Relaxed structures from a DFT study of Al on Hf's site next to interstitial Cu in HfO2 (P21/c)

They can include metastable forms, forms that only their symmetry keeps from distorting, and reference structures, such as a clean host or a free molecule. Many lattices were held, and may come from another functional. Learned potentials proposed many of the starting structures, and made any amorphous part.

A supercell with the defect (1 Al, 1 Cu, 47 Hf and 96 O atoms, charge -1, net moment 1 μB), relaxed in HSE06:
145
Lattice="-4.2489 10.3633 -5.2169 4.2489 10.3633 5.2169 11.0918 -5.1816 -5.2374" pbc="T T T"
Hf 7.738 5.392 -8.921
O 6.182 6.533 -7.956
O 6.657 3.845 -7.729
O 6.654 9.065 -7.731
O 8.505 0.878 -7.135
O 8.458 11.246 -7.061
O 3.374 6.05 -7.035
O 8.46 6.016 -7.004
Hf 5.071 10.13 -6.751
Hf 5.096 4.965 -6.747
Hf 7.323 2.345 -6.356
Hf 2.194 7.551 -6.313
Hf 7.304 7.57 -6.322
O 9.028 8.637 -6.051
O 9.01 -1.691 -6.023
O 9.066 3.365 -6.035
O 3.933 3.469 -6.006
O -1.216 8.629 -6.012
O 3.93 8.622 -6.024
O 10.855 -3.927 -5.352
O 10.901 1.218 -5.444
O 0.633 6.431 -5.357
O 5.746 11.632 -5.406
O 10.849 11.611 -5.36
O 5.786 1.277 -5.333
O 5.746 6.445 -5.345
O 10.846 6.379 -5.33
O 0.586 11.599 -5.29
O 6.257 3.938 -5.116
O 1.102 9.094 -5.095
O 6.219 9.119 -5.118
O 8.293 1.493 -4.622
Al 9.902 2.492 -4.572
O 8.047 12.096 -4.454
O 2.939 6.896 -4.432
O 8.027 6.967 -4.426
O -2.193 12.088 -4.39
O 2.924 12.077 -4.42
Hf 9.763 -2.36 -4.152
Hf 4.641 13.168 -4.15
Hf 9.757 13.175 -4.164
Hf 4.702 2.802 -4.11
Hf -0.471 7.982 -4.14
Hf 4.654 7.993 -4.138
Hf 9.769 7.998 -4.142
Hf -0.469 13.167 -4.113
Hf 6.874 0.251 -3.659
Hf 11.984 0.253 -3.728
Hf 11.929 5.334 -3.684
Hf 1.763 5.387 -3.718
Hf 6.9 5.446 -3.697
Hf 1.746 10.585 -3.685
Hf 6.89 10.601 -3.727
Hf 11.981 10.572 -3.738
Hf 6.872 15.759 -3.702
O 8.682 4.446 -3.469
O 8.579 -0.899 -3.387
O 3.46 4.294 -3.413
O -1.642 9.48 -3.39
O 3.471 9.486 -3.417
O 8.604 9.509 -3.426
O 3.475 14.67 -3.419
O 8.596 14.673 -3.413
Cu 7.758 2.779 -3.256
O 10.467 1.528 -2.919
O 0.204 6.516 -2.766
O 5.324 11.698 -2.756
O 5.174 1.287 -2.673
O 5.301 6.547 -2.726
O 10.421 6.571 -2.728
O 0.183 11.697 -2.692
O 10.424 11.701 -2.747
O 5.313 16.874 -2.737
O 5.778 -1.346 -2.498
O 0.663 3.835 -2.504
O 5.712 3.917 -2.472
O 0.667 9.042 -2.466
O 5.795 9.047 -2.508
O 10.904 9.054 -2.508
O 0.661 14.211 -2.489
O 5.783 14.209 -2.485
O 11.025 4.039 -2.319
O 12.774 6.115 -1.852
O 2.472 0.847 -1.787
O 2.498 6.06 -1.84
O 7.614 6.082 -1.82
O 2.515 11.239 -1.824
O 7.636 11.254 -1.833
O 2.5 16.413 -1.821
O 7.572 0.772 -1.735
Hf -0.897 4.938 -1.569
Hf 4.213 -0.222 -1.514
Hf 4.192 4.973 -1.516
Hf 9.352 4.972 -1.543
Hf -0.921 10.103 -1.474
Hf 4.236 10.158 -1.545
Hf 9.342 10.152 -1.531
Hf -0.91 15.332 -1.542
Hf 4.217 15.317 -1.534
Hf 11.538 2.43 -1.157
Hf 1.322 2.372 -1.077
Hf 6.395 2.374 -1.081
Hf 1.359 7.567 -1.11
Hf 6.439 7.564 -1.091
Hf 11.558 7.561 -1.103
Hf 1.316 12.712 -1.073
Hf 6.466 12.746 -1.082
Hf 1.321 17.918 -1.093
O 3.031 3.458 -0.788
O 8.143 3.468 -0.819
O 13.292 3.469 -0.817
O 3.054 8.664 -0.807
O 8.154 8.663 -0.808
O 3.034 13.814 -0.818
O 4.882 6.445 -0.12
O 10.002 6.445 -0.125
O 4.894 11.623 -0.136
O 0.234 3.922 0.112
O 5.332 3.923 0.128
O 5.355 9.116 0.107
O 10.455 9.126 0.106
O 0.229 14.267 0.108
O 5.342 14.279 0.104
O 0.248 19.469 0.119
O 10.44 3.917 0.152
O 0.181 8.966 0.199
O 2.11 6.878 0.759
O 7.189 6.896 0.788
O 12.308 6.891 0.777
O 2.064 12.048 0.781
O 7.21 12.07 0.79
O 2.073 17.248 0.773
Hf 3.794 8 1.077
Hf 8.908 7.996 1.074
Hf 3.768 13.138 1.06
Hf 6.008 5.399 1.519
Hf 6.025 10.583 1.524
O 2.605 4.319 1.807
O 2.603 9.48 1.807
O 7.709 9.466 1.818
O 2.602 14.644 1.781
O 4.44 6.518 2.487
O 4.449 11.694 2.478
O 4.916 9.027 2.715
Hf 3.351 10.16 3.678
